DFT results

AlSc₄CuTe₈ (#111) / DFT (r2SCAN) / electron band mass 0.71 m_0
Ga₅In₂P₃As₄ (#160) / DFT (r2SCAN) / electron band mass 0.07 m_0
Zn₂LiNaRb₂O₄ (#8) / AK13 / electron band mass 0.51 m_0
ZnBa₂F₆ (#164) / DFT (PBEsol) / electron band mass 0.48 m_0
TaYO₄ (#36) / OFR2 (remark: doubtful) / electron band mass 1.71 m_0
Li₄RbCsI₆ (#12) / DFT (PBEsol) / electron band mass 0.31 m_0
Co4Sb4TeSe3 (R3) / DFT (PBEsol) / electron band mass 2.44 m_0
LaRbSeTe (#160) / hybrid DFT (HSE06) / electron band mass 0.55 m_0
Li₃SbSeS₃ (#8) / vdW-DF3-opt2 (remark: doubtful) / electron band mass 0.77 m_0
Pb6SSe3Te2 (C2/m) / hybrid DFT (HSE06) (remark: doubtful) / electron band mass 0.16 m_0
PbScIO₆ (#149) / HISS / electron band mass 0.74 m_0
Ir₃Rb₂CsS₆ (#8) / DFT (r2SCAN) (remark: doubtful) / electron band mass 0.46 m_0
InGa3AlN5 (Imm2) / DFT (r2SCAN) / electron band mass 0.18 m_0
Si₃Ge₂Sn (#119) / DFT (r2SCAN) / electron band mass 0.28 m_0
Al₂C₃N₆ (#167) / r2SCAN+SOC / electron band mass 0.96 m_0
TaNaO₂ (#194) / mTASK / electron band mass 1.45 m_0
InTlSeBr₆ (#82) / DFT (PBEsol) / electron band mass 0.46 m_0
Ga₂Li₂SeTe₃ (#5) / DFT (PBEsol) (remark: doubtful) / electron band mass 0.23 m_0
CdSbCl (P21/m) / r2SCAN+D3(BJ) (remark: doubtful: it relaxed to a cell whose proportions differ from the given one's by over 8%) / electron band mass 0.23 m_0
SnCdAgNaS₄ (#82) / hybrid DFT (HSE06) / electron band mass 0.23 m_0
In2AlGaTe3Se (Cm) / MS0 / electron band mass 0.31 m_0
SnPbNa₂Cl₆ (#146) / DFT (r2SCAN) / electron band mass 1.13 m_0
Sn₂HfS₄Se₂ (#8) / HSE06+D3(BJ) / electron band mass 0.66 m_0
ZnHgSe₂ (#33) / DFT (r2SCAN) / electron band mass 0.05 m_0
SrLuAuSTe2 (Cmcm) / DFT (PBEsol) / electron band mass 0.63 m_0
Zn₄Mg₂SeS₄Te (#143) / DFT (r2SCAN) / electron band mass 0.19 m_0
KAsS₂ (#164) / M11-L / electron band mass 0.24 m_0
Rb2SnBrCl3I2 (Fmm2) / DFT (PBEsol) / electron band mass 0.33 m_0
Al₂CuAgO₄ (#187) / DFT (PBEsol) / electron band mass 0.72 m_0
MgCd4SSe4 (R3m) / hybrid DFT (HSE06) / electron band mass 0.14 m_0
GaAcCaO₄ (#107) / TASK / electron band mass 0.58 m_0
CuBTeSe (#9) / DFT (PBEsol) / electron band mass 0.42 m_0